Simulation summary

Compound	Symmetry	Functional	Rigidity modulus [GPa]	Elastic modulus [GPa]	Poisson coefficient	Mass density [g cm⁻³]	Hydrostatic bulk modulus [GPa]	Universal anisotropy index A^U
Sr₂AuZnSn₂	P-6m2	r2SCAN meta-GGA	25.1	63.6	0.27	6.48	41.0	0.57